Computed values

Task: estimate the r²SCAN+U result for β-Cl3Ti.
Answer: density 2.41 g/cm3 and ΔE vs. competing phases 29 meV atom⁻¹
In experiments on Cl3Ti (α, R-3), the density is 2.66 g/cm³ (293 K, pycnometry).

Q: What does r²SCAN give for BGe2V6 in P-62m, hexagonal?
A: The density is 6.68 g/cm3, the ΔE vs. competing phases is 49 meV atom⁻¹, the cohesive energy E_c is 5.14 eV per atom and the Fermi-level density of states is 0.66 per eV per atom.

Task: estimate the r²SCAN result for KCrS2 in R-3m.
Answer: density 3.16 g/cm3 and cohesive energy E_c 3.82 eV per atom

Q: What does PBE give for BiBr6Rb3 in R-3c, rhombohedral?
A: The density is 3.61 g/cm3, the ΔE vs. competing phases is -10 meV atom⁻¹ and the cohesive energy E_c is 2.72 eV per atom.
When BiBr6Rb3 (phase not stated) is measured, the density is 4.19 g/cm³ (single crystal).

Task: estimate the r²SCAN result for Gd2SnGe2 in P4/mbm.
Answer: density 8.10 g/cm3, cohesive energy E_c 4.57 eV per atom and Fermi-level density of states 0.326 per eV per atom

Task: estimate the r²SCAN result for MgO4Pd3 in P-43n, cubic.
Answer: density 7.41 g/cm3, ΔE vs. competing phases 63 meV atom⁻¹ and cohesive energy E_c 4.29 eV per atom

Q: What does r²SCAN give for H6PtSr2 in I4/mmm, tetragonal?
A: The density is 5.50 g/cm3, the ΔE vs. competing phases is 96 meV atom⁻¹ and the cohesive energy E_c is 3.16 eV per atom.

Task: estimate the r²SCAN result for La2VTcO6 in P21/c.
Answer: density 6.95 g/cm3, ΔE vs. competing phases 76 meV atom⁻¹ and cohesive energy E_c 6.54 eV per atom

Task: estimate the r²SCAN+rVV10 result for ClGd2O4Sb in I4/mmm, tetragonal.
Answer: density 6.82 g/cm3, ΔE vs. competing phases 63 meV atom⁻¹ and cohesive energy E_c 5.94 eV per atom

Q: What does r²SCAN+rVV10 give for Br2H4O2Se in P1, triclinic?
A: The density is 2.98 g/cm3, the ΔE vs. competing phases is 67 meV atom⁻¹ and the cohesive energy E_c is 2.99 eV per atom.

Q: What does r²SCAN give for BaSn2 in P63mc?
A: The density is 5.49 g/cm3, the ΔE vs. competing phases is 125 meV atom⁻¹ and the cohesive energy E_c is 3.42 eV per atom.

Q: What does r²SCAN give for CsNa2As in Fm-3m?
A: The density is 3.68 g/cm3, the ΔE vs. competing phases is 98 meV atom⁻¹ and the cohesive energy E_c is 1.84 eV per atom.

Task: estimate the r²SCAN+rVV10 result for CsF3In in Fm-3m, cubic.
Answer: density 5.01 g/cm3, ΔE vs. competing phases 51 meV atom⁻¹ and cohesive energy E_c 3.98 eV per atom

Q: What does r²SCAN give for La3Ru2Si3 in Cmcm, orthorhombic?
A: The density is 6.59 g/cm3, the ΔE vs. competing phases is 93 meV atom⁻¹, the cohesive energy E_c is 5.55 eV per atom and the Fermi-level density of states is 0.58 per eV per atom.

Q: What does PBE give for Cl6TaTl in R-3, rhombohedral?
A: The density is 3.66 g/cm3, the ΔE vs. competing phases is 14 meV atom⁻¹ and the cohesive energy E_c is 3.68 eV per atom.

Q: What does r²SCAN+rVV10 give for Ca5Ir3O12 in P-62m, hexagonal?
A: The density is 6.65 g/cm3, the ΔE vs. competing phases is -29 meV atom⁻¹ and the cohesive energy E_c is 5.61 eV per atom.

Task: estimate the r²SCAN+rVV10 result for CoCu2S2 in I-4m2, tetragonal.
Answer: density 5.45 g/cm3, ΔE vs. competing phases 149 meV atom⁻¹ and cohesive energy E_c 4.11 eV per atom

Q: What does r²SCAN give for F6MgSn2 in Fdd2, orthorhombic?
A: The density is 3.29 g/cm3 and the cohesive energy E_c is 4.33 eV per atom.

Task: estimate the r²SCAN+rVV10 result for Hf2SiTe2 in R3m, rhombohedral.
Answer: density 8.17 g/cm3, cohesive energy E_c 5.41 eV per atom and Fermi-level density of states 0.24 per eV per atom

Q: What does r²SCAN give for As2Mn in I4/mcm, tetragonal?
A: The density is 6.64 g/cm3, the ΔE vs. competing phases is 183 meV atom⁻¹, the cohesive energy E_c is 3.10 eV per atom and the Fermi-level density of states is 0.31 per eV per atom.

Q: What does r²SCAN give for Cl2F5Mn2Rb in I4/mmm, tetragonal?
A: The density is 3.40 g/cm3, the ΔE vs. competing phases is 124 meV atom⁻¹, the cohesive energy E_c is 3.85 eV per atom and the Fermi-level density of states is 0.18 per eV per atom.

Task: estimate the r²SCAN+U result for LuCrF5 in P4/m.
Answer: density 3.86 g/cm3 and ΔE vs. competing phases 102 meV atom⁻¹

Q: What does PBE give for marcasite FeS2?
A: The density is 4.90 g/cm3, the ΔE vs. competing phases is -182 meV atom⁻¹ and the cohesive energy E_c is 4.21 eV per atom.
As measured, FeS2 (Pnnm) has a density of 4.8 g/cm³ (marcasite) and a cohesive energy of 3.92 eV per atom (marcasite).

Task: estimate the PBE result for rhombohedral FGdO.
Answer: density 7.51 g/cm3 and cohesive energy E_c 6.45 eV per atom
Experimentally, FGdO (phase not stated) has a density of 7.67 g/cm³.

Q: What does PBE give for EuGa4 in I4/mmm, tetragonal?
A: The density is 6.87 g/cm3, the ΔE vs. competing phases is -36 meV atom⁻¹, the cohesive energy E_c is 2.93 eV per atom and the Fermi-level density of states is 0.32 per eV per atom.

Task: estimate the r²SCAN result for CoNbP in Pnma, orthorhombic.
Answer: density 7.99 g/cm3, cohesive energy E_c 5.73 eV per atom and Fermi-level density of states 0.44 per eV per atom

Q: What does r²SCAN+rVV10 give for H2O2Zn in P21, monoclinic?
A: The density is 3.94 g/cm3 and the cohesive energy E_c is 3.69 eV per atom.
In experiments on H2O2Zn (P212121), the density is 3.05 g/cm³ (288 to 298 K).

Task: estimate the PBE result for MnO4Sr2 in I4/mmm, tetragonal.
Answer: density 5.36 g/cm3, ΔE vs. competing phases -12 meV atom⁻¹ and cohesive energy E_c 5.26 eV per atom

Task: estimate the r²SCAN+rVV10 result for ZnP2O6 in Cc.
Answer: density 3.22 g/cm3, ΔE vs. competing phases 31 meV atom⁻¹ and cohesive energy E_c 5.11 eV per atom
In experiments on ZnP2O6 (amorphous), the density is 2.88 g/cm³ (melt-quenched glass).

Task: estimate the r²SCAN+rVV10 result for InS2Y in R-3m, rhombohedral.
Answer: density 4.39 g/cm3, ΔE vs. competing phases 65 meV atom⁻¹ and cohesive energy E_c 4.91 eV per atom

Task: estimate the r²SCAN result for AcMn2NaO6 in Fm-3m, cubic.
Answer: density 6.95 g/cm3 and cohesive energy E_c 5.27 eV per atom

Task: estimate the r²SCAN result for Li4Mn3O8 in F222, orthorhombic.
Answer: density 4.16 g/cm3, ΔE vs. competing phases 67 meV atom⁻¹ and cohesive energy E_c 4.72 eV per atom